First-principles data

compound  system  theory  remark  result
CH3CCHC(C)O on Mo(321)  -  optB88-vdW//rev-vdW-DF2  the same calculation in rev-vdW-DF2 missed its lab check  ΔE_f (vs. CH4(g), H2O(g), H2(g)) 3.20 eV
atomic H adsorbed on Ru(0001) precovered with 1.9 (Cp) per nm²  1.59 nm² cell  rev-vdW-DF2  this method missed its lab check on clean surfaces  reaction energy of formation from gaseous H2 -0.59 eV
interstitial oxygen in amorphous InGaZnO4  where the defect of charge 0 is a peroxide species, first O coordinated to Ga at 1.88 Å and Zn at 2.07 Å, second to Zn at 2.00 and 2.22 Å, E_F at the bottom of the conduction band, with respect to 1/2 O2  HISS  a learned potential made the glass; not checked against measurements, and a related check on crystals missed; one site in one model; includes a lasting rearrangement of the glass  formation energy of the defect in the -2 charge state -1.89 eV
C2 adsorbed on Ir(211)  -  r²SCAN+rVV10//rev-vdW-DF2  the same calculation in rev-vdW-DF2 missed its lab check  E_form using CH4 gas and H2 gas as references 2.59 eV
atomic H adsorbed on Rh(211) precovered with 7.5 O per nm²  1.07 nm² cell  optB88-vdW//rev-vdW-DF2  the same calculation in rev-vdW-DF2 missed its lab check on clean surfaces  reaction energy of formation from gaseous H2 -0.25 eV; adsorption energy relative to that on the clean surface (positive = destabilized) 0.27 eV